First-principles data

amorphous phase of In-Ga-Zn-O with 3:1:2 cation stoichiometry, Zn atom (bonded to 5 O; to 6 O without the defect; 2.54 Å from the defect) at an O vacancy (charge +2; the missing O was bonded to 1 In and 3 Zn; nearest metals Zn at 2.2 Å, In at 2.3 Å, Zn at 2.5 Å, Zn at 2.5 Å and Zn at 3.4 Å) | HSE06 on r2SCAN geometries (remark: such values missed their lab check; a learned potential made the glass) | quadrupole coupling C_Q of ⁶⁷Zn 27.5 MHz
wurtzite AlN [#186], point defect Bᵢ, defect charge +1, conc. 1E20 cm-3, w/o free-carrier scattering, directional avg. | HSE06 (partly with r2SCAN force constants) + T-matrix and Boltzmann transport (remark: the same calculation in r2SCAN missed its lab check on dopants that give free carriers; the defect's scattering is probably a little low) | reduction of the lattice thermal conductivity at 300 K 53 % | added thermal resistivity at 300 K 3.3 m K/kW
amorphous HfO₂ surface with an OH density of 6.7 nm⁻², reaction O-H* + HfCl4 → O-HfCl3* + HCl at a full inhibitor layer of 3-hexyne (bound by hexyne + H* → C6H11*; 2.5 per nm²), less one molecule per cell,, 1.19 nm² supercell, gas pressure 10 Pa | transition-state theory on ωB97M-V//r2SCAN+rVV10 (remark: not checked against measurements; one patch of a glass that a learned potential made; with estimated vibrations) | log10 of the net rate per site in s⁻¹, ignoring competing reactions (150 °C) 4.1 | log10 of the net rate per site in s⁻¹, ignoring competing reactions (250 °C) 4.1 | log10 of the net rate per site in s⁻¹, ignoring competing reactions (350 °C) 4.1
pristine surface of amorphous InGaZnO₄, C atom (in C2H5; bonded to 2 H and C, and to In of the surface) of reacted ZnEt2 (split into C2H5Zn (on O) and C2H5 (on In)), surface coverage 0.86 nm⁻² | PBEsol ΔSCF on r2SCAN+rVV10 geometries (remark: its lab check passed, but had no case like this; one small patch, and a learned potential made the glass; other products may be lower) | core-level C 1s binding energy (from the vacuum level of the adsorbate-free surface, calibrated to one measured line) 289.91 eV
gaseous tris(acetylacetonato)aluminium (Al(acac)3), C atom (bonded to O and 2 C; one of 6 alike), isolated molecular species | RPBE ΔSCF on r2SCAN+rVV10 geometries (remark: its lab check passed, but lacked some of these elements) | core-level C 1s binding energy (from the vacuum level, calibrated to one measured line) 291.86 eV | core-level C 1s binding-energy shift (relative to C bonded to 4 H in gaseous CH4) 1.02 eV
oxygen interstitial (O_i) in amorphous In-Ga oxide with In:Ga = 3:1 | HSE06 (relaxed in HSE06) (remark: a learned potential made the glass; not checked against measurements, and a related check on crystals missed) | standard deviation over sites of the transition level (0/-2) 0.15 eV | standard deviation over sites of the transition level (0/-1) 0.23 eV | standard deviation over sites of the transition level (-1/-2) 0.24 eV | standard deviation over sites of the transition level above valence band (0/-2) 0.12 eV | standard deviation over sites of the transition level above valence band (0/-1) 0.22 eV | standard deviation over sites of the transition level above valence band (-1/-2) 0.21 eV
4H-SiC(0001), with one H on each top Si atom, after adsorbing 2.0 O per nm², reaction 1/2 O2(g) → O(surface), periodic surface cell, 0.98 nm² in area | rev-vdW-DF2//r2SCAN+rVV10 (remark: r2SCAN+rVV10 missed its lab check on metals; a rebuilt layer, which a real surface needn't reach; on the hexagonally stacked one of this polytype's two terraces) | mean reaction energy (from zero up to this coverage) -3.40 eV | mean reaction energy (from 1.0 per nm² up to this coverage) -3.49 eV
short-circuited Cu(001)/wurtzite AlN(0001)/Cu(001) capacitor, MFM stack with abrupt interfaces, single-domain FE of 8 cation layers, FCC copper strained to the FE lattice, first layer at the contact with P directed away from the metal | r2SCAN+rVV10 (remark: not checked against measurements; the electrode is strained by up to 6.4%) | mean cation Bader charge in cation plane 7 2.41 e | mean cation Bader charge in cation plane 8 2.20 e
amorphous In-Ga-Zn oxide (In:Ga:Zn = 1:1:2), Ga atom (neighbours O at 1.82, 1.86 and 1.86 Å; nearest metal Zn at 2.88 Å; 1.59 Å from the defect) with the most spin in its sphere at an O vacancy (charge +1; the missing O was bonded to 1 Ga and 3 Zn; nearest metals Ga at 1.6 Å, Zn at 2.0 Å, Zn at 2.1 Å, Zn at 2.3 Å and Zn at 3.3 Å) | LAK on r2SCAN geometries (remark: a learned potential made the glass; this form is never the stable one in HSE06) | net s spin on the atom (in its PAW sphere) 0.065 electrons | net p spin on the atom (in its PAW sphere) 0.091 electrons | net d spin on the atom (in its PAW sphere) 0.010 electrons
Al/Ir-terminated IrAl(110): AlH₃(N(CH₃)₃)* -> AlH₃* + N(CH₃)₃* | harmonic transition-state theory on RPBE//rev-vdW-DF2 (remark: it probably has a faster way to split) | log10 of the forward rate constant in s⁻¹ (200 °C) 6.5 | log10 of the forward rate constant in s⁻¹ (300 °C) 7.8 | log10 of the forward rate constant in s⁻¹ (400 °C) 8.6 | log10 of the reaction probability per collision from the gas (300 °C) 0.0
reaction Ti(CH3CH(CH3)O)4(g) + Al(C2H5)3(g) → TiAl(s) + 2 CH3CH2CH3(g) + 2 CH3CHCH2(g) + C2H4(g) + 4 CO(g) + 11/2 H2(g) | RPBE//rev-vdW-DF2 (remark: this method missed its lab check, putting depositions too far uphill) | electronic reaction energy 10.05 eV | reaction free energy with each gas at 1 bar (200 °C) 0.14 eV | reaction free energy with each gas at 1 bar (300 °C) -1.59 eV | reaction free energy with each gas at 1 bar (400 °C) -3.32 eV
Σ5 (210)[001] symmetric tilt grain boundary in fluorite NiSi2 | RPBE (remark: not checked against measurements; a lower structure may exist) | grain boundary energy 0.784 J/m²
gaseous Hf(OMe)3(OEt) | PBE0-D3(BJ) | dipole moment 0.18 D | HOMO energy -7.46 eV | theoretical HOMO-LUMO gap 7.19 eV | zero-point energy 508.3 kJ/mol | standard entropy at 298 K 575 J/(mol K) | harmonic wavenumber of the strongest infrared band 1229 cm-1
gaseous Hf(MeCp)(NH2)3 | PBE0-D3(BJ) | dipole moment 0.49 D | HOMO energy -6.49 eV | theoretical HOMO-LUMO gap 6.19 eV | zero-point energy 489.4 kJ/mol | standard entropy at 298 K 485 J/(mol K) | harmonic wavenumber of the strongest infrared band 597 cm-1
monoclinic AuAl [#11], point defect V_Au, the 2e Au site whose nearest neighbor is Al at 2.59 Å, cell with β = 92° | r2SCAN + dilute-defect thermodynamics (remark: not checked against measurements) | effective formation energy at low temperature (stoichiometric crystal) 0.75 eV
rutile TiO2, (100) film at +2% biaxial strain, space group Pnn2, the ideal rutile cell's axes, single domain at 0 K and fixed strain | DFT-PBEsol (remark: the same calculation in r2SCAN+rVV10 missed its lab check; functionals disagree on how polar it is; the cell is polar, so this may be a frozen ferroelectric's response; undoped rutile TiO2 comes out much too soft) | permittivity between fields of ±1 MV/cm (normal to the film) 172 | polarization induced by 1 MV/cm (normal to the film) 15.13 μC/cm² | energy density stored at 1 MV/cm (normal to the film) 8.21 J/cm³
OH/NH-terminated β-Si₃N₄(0001) (6.0 OH/nm², 6.0 NH/nm²), etch step (*N)2SiF2 + HF(g) + NH3(g) → (*N)SiF3 + *NH + NH3(g) (HF breaking the Si-N back bond, with NH3 as the proton's relay; once the site has reacted with 1 HF; the site also has a dative bond to *NH2), simulation box with 1.50 nm² in-plane area | HSE06-D3(BJ)//r2SCAN+rVV10 (remark: one edge is a state of the slab's back; the surface is metastable, as it has a lower form) | theoretical gap of the thin slab with its surface states (before the step) 5.03 eV | highest occupied level of the slab (before the step, relative to vacuum) -7.04 eV | lowest unoccupied level of the slab (before the step, relative to vacuum) -2.01 eV | theoretical gap of the thin slab with its surface states (after the step, with any gaseous product gone) 5.00 eV | highest occupied level of the slab (after the step, with any gaseous product gone, relative to vacuum) -6.85 eV | lowest unoccupied level of the slab (after the step, with any gaseous product gone, relative to vacuum) -1.85 eV
the gas-phase ligand exchange MoO2Cl2 + Al(N(CH3)2)3 → MoO2(N(CH3)2)Cl + Al(N(CH3)2)2Cl | transition-state theory with Eckart tunneling on ωB97M-V//ωB97X-D3(BJ) (remark: not checked against measurements; overstated, as the saddle lies below the reactants; the pair may be trapped as a complex) | log10 of the reaction probability per collision (100 °C, high-pressure limit) -0.1 | log10 of the reaction probability per collision (200 °C, high-pressure limit) -1.0 | log10 of the reaction probability per collision (300 °C, high-pressure limit) -2.0 | log10 of the reaction probability per collision (400 °C, high-pressure limit) -2.8
bare Ru(0001), C atom (bonded to 2 H and 2 C; one of 2 alike) of intact adsorbed trimethyl(pyrrolidino)silane, coverage 0.99 per nm² | r2SCAN ΔSCF on r2SCAN+rVV10 geometries (remark: not checked against measurements) | initial-state part of the C 1s shift (relative to C bonded to 2 H and 2 C in gaseous SiMe3(NC4H8), after adding the adsorbate-free surface's work function) 1.85 eV
wz-GaN with a cation-site Y concentration of 8.33%, ε = -3% (biaxial), (0001) film, Ga₄₄Y₄N₄₈ SQS supercell, collective wurtzite-to-wurtzite inversion via the layered-hexagonal geometry | r2SCAN+rVV10 (remark: not checked against measurements) | switching barrier 620.4 meV per formula unit | energy of the reversed state relative to the start, with the dopants left in place 0.3 meV per formula unit
orthorhombic Ni₅Al₃ [#65], 0.2 atomic percent excess aluminum, in the setting with a shorter than b | RPBE + transition-state theory with r2SCAN vibrations (remark: the same calculation in r2SCAN missed its lab check on diffusion in compounds; a lower path may exist) | Arrhenius activation energy at 300 °C of the net-transport (not tracer) diffusivity of Al (along b) 2.71 eV | log10 of the net-transport (not tracer) diffusivity of Al in cm²/s at 100 °C (along b) -39.7 | log10 of the net-transport (not tracer) diffusivity of Al in cm²/s at 300 °C (along b) -26.9 | log10 of the net-transport (not tracer) diffusivity of Al in cm²/s at 400 °C (along b) -23.4
V_O with added F near the a-SiO₂/a-InGaZnO₄ interface (model 2), 5.7 angstroms inside the SiO₂ (amorphous) from interface 2 | DFT-HSE06 (remark: one site in one model; not checked against measurements) | binding energy (positive if bound) relative to a free F atom (charge +1 before and after) 6.90 eV | binding energy (positive if bound) relative to a free F atom (charge 0 before and after) 5.39 eV | binding energy (positive if bound) relative to a free F atom (Fermi level at the VBM of amorphous InGaZnO4) 4.09 eV | binding energy (positive if bound) relative to a free F atom (Fermi level at mid-gap of amorphous InGaZnO4) 5.41 eV | binding energy (positive if bound) relative to a free F atom (Fermi level at the CBM of amorphous InGaZnO4) 6.61 eV
first intermediate in the aqueous cleavage of the Si-O bond of SiH(OSiH3)2-OSiH3 (a cluster model of hydrogen silsesquioxane) by HF, 3 further explicit waters, etchant at 1 mol/L, associative path; at this point: adduct | B3LYP-D4/C-PCM | Si-O distance (bond to the leaving group) 1.667 Å | Si-F distance (new bond) 1.746 Å | angle between the new bond and the bond to the leaving group 91 degrees
two-atom system of uncharged La and Pt in free space, lowest-lying state found, taken as positive with the positive pole at Pt | scalar-relativistic r2SCAN | dipole moment (1.5 Å apart) -7.12 D | dipole moment (1.6 Å apart) -1.92 D | dipole moment (1.8 Å apart) -1.71 D | dipole moment (2 Å apart) -2.00 D | dipole moment (2.2 Å apart) -2.74 D
gaseous Bi(vinyl)2, name: divinylbismuth | ωB97X-D3(BJ) | zero-point energy 2.261 eV
EtCpH adsorbed on hydroxylated α-Al2O3(0001), with 15.3 bridging OH per nm², adsorbed without dissociation, 0.73/nm² | RPBE-D3//r2SCAN+rVV10 (remark: not checked against measurements) | adsorption energy (negative if bound) -0.79 eV
vacuum-separated ZrO₂ (100) slab containing 6 cation planes and constructed from the antipolar orthorhombic structure (space group Pbca), lattice allowed to relax in the film plane, areas evaluated as cut, nothing adsorbed, axes of the 10.1 × 5.3 × 5.1 Å cell | r2SCAN+rVV10 (remark: not checked against measurements; the k-mesh can miss a band edge) | ionisation energy (mean of both faces) 7.45 eV | electron affinity (mean of both faces) 3.39 eV | theoretical band gap (counting any surface states) 4.06 eV
an O vacancy holding one H in amorphous In-Zn oxide (In:Zn = 1:1), charge -1, with H bonded to Zn at 1.58 Å, Zn at 1.88 Å, and 2.79 Å from the nearest O | DFT-r2SCAN (remark: a learned potential made the glass; this method's wavenumbers just missed their lab check) | highest harmonic wavenumber of H 1690 cm-1 | Bader charge of H -0.40 e
cubic In₂O₃, point defect Sc_In, charge +1, spin 1/2, on the In site with 6 O at a mean 2.19 Å, about C1 symmetry, nucleus: O with 1 Sc at 2.19 Å and 3 In at 2.21 to 2.52 Å, with the most spin | DD-PBE0 on HSE06 geometries | isotropic ¹⁷O hyperfine coupling a -39.2 MHz | axial ¹⁷O hyperfine coupling b (A∥ = a + 2b) -110 MHz | quadrupole coupling eQVzz/h of ¹⁷O -12.6 MHz | net spin on the atom (in its Voronoi cell) 0.725 electrons
dehydrated a-SiO₂ (strained, exposed Si sites, 1.4 free OH nm⁻²), C atom (in C3H9Si; bonded to 3 H and Si; one of 3 alike) of the adsorbed product of the step O-H* + SiMe3(NMe2) → O-SiMe3* + HNMe2, surface coverage 0.69 nm⁻² | r2SCAN+rVV10 (remark: one small patch, and a learned potential made the glass; the surface is metastable, as it has a lower form; the product may have lower forms) | bond length C-H 1.09 Å | bond length C-Si 1.86 Å | height above the adsorbate-free surface's top heavy atom 2.0 Å
InF₂···HF complex in the exit channel of the gas-phase abstraction reaction between InF₃ and atomic hydrogen, in the doublet electronic state | PW6B95-D3(BJ)//ωB97X-D3(BJ) (remark: not checked against measurements) | enthalpy at 298 K relative to the separated reactants -192.5 kJ/mol
wurtzite Al0.67Sc0.33N with Hf on 12.5% of the cation sites and compensating vacancies on 4.17% of the cation sites, stress-free, one quasi-random Al24Sc16Hf6N48 cell, single domain | DFT-r2SCAN (remark: not checked against measurements) | elastic constant C11 272 GPa | elastic constant C12 156 GPa | elastic constant C13 130 GPa | elastic constant C33 171 GPa | elastic constant C44 110 GPa